Simulation summary

With DFT (PBEsol), we obtain for a Cd_In center in trigonal AuInTe2 (space group #156) (1 of 9 replaced) a unit cell dimension a of 4.520 Å, a lattice constant c of 7.384 Å, a mean distance between the dopant and its 4 nearest neighbours of 2.857 Å and a relative change in volume per atom of -0.548 %. Calculations on tetragonal CuAlGe2P4 (space group #82) with DFT (PBE) yield a unit cell dimension a of 5.450 Å and a lattice constant c of 10.81 Å. With DFT (r2SCAN), we obtain for Sc3AlN4 (space group R-3m) a unit cell dimension a of 3.111 Å, a lattice constant c of 30.35 Å, a density of 4.268 g/cm³, a mean NN distance of 2.184 Å and a minimum distance between any two atoms of 2.119 Å. Calculations on Cr (space group Im-3m) with DFT (PBE) (remark: doubtful) yield a unit cell dimension a of 2.848 Å. Measurements on Cr (Im-3m) find a = 2.885 Å (293 K, X-ray diffraction). With DFT (PBE), we obtain for an Ag_Ca center in cubic CaF2 (space group #225) (1 of 8 replaced) a unit cell dimension a of 5.525 Å, a mean distance between the dopant and its 8 nearest neighbours of 2.410 Å and a relative change in volume per atom of 0.504 %. With DFT (PBEsol), we obtain for vacancy-ordered double perovskite Cs2SnCl6 (space group #225) a unit cell dimension a of 10.33 Å, a density of 3.603 g/cm³, a mean NN distance of 2.716 Å and a minimum distance between any two atoms of 2.449 Å. As measured, Cs2SnCl6 (Fm-3m) has a = 10.35 Å (K2PtCl6 type). Calculations on tetragonal K2MgH2F2 (space group #139) with DFT (PBEsol) yield a unit cell dimension a of 4.023 Å, a lattice constant c of 13.31 Å, a density of 2.196 g/cm³, a mean NN distance of 2.216 Å and a minimum distance between any two atoms of 1.998 Å. Calculations on S substituting for C in TiHfCN (space group R3m) (1 in 7) with DFT (PBEsol) yield a unit cell dimension a of 3.161 Å, a lattice constant c of 15.35 Å, a mean distance between the dopant and its 6 nearest neighbours of 2.408 Å and a relative change in volume per atom of 3.128 %. Calculations on monoclinic Nb2W2SSe7 (space group #6) with r2SCAN+D3(BJ) yield a unit cell dimension a of 5.820 Å, a cell length b of 3.358 Å, a lattice constant c of 12.87 Å and a cell angle beta (conventional cell) of 90.13 degrees. Calculations on a Cd_Au center in hexagonal LiAuSn (space group #194) (with 25% cadmium) with DFT (PBE) (remark: doubtful) yield a unit cell dimension a of 4.764 Å and a lattice constant c of 6.302 Å. With DFT (r2SCAN), we obtain for an In_Ge center (site 2 of 3) in hexagonal Ge3Si (space group #187) (with 16.7% indium) a unit cell dimension a of 3.963 Å, a lattice constant c of 13.67 Å, a mean distance between the dopant and its 4 nearest neighbours of 2.637 Å and a relative change in volume per atom of 5.424 %. With DFT (PBE), we obtain for Sr substituting for Ca (site 1 of 2) in Ca2ZnGe3H2 (space group Pm) (1 in 8) a unit cell dimension a of 4.809 Å, a cell length b of 4.172 Å, a lattice constant c of 7.219 Å, a mean distance between the dopant and its 3 nearest neighbours of 2.538 Å and a relative change in volume per atom of 1.302 %.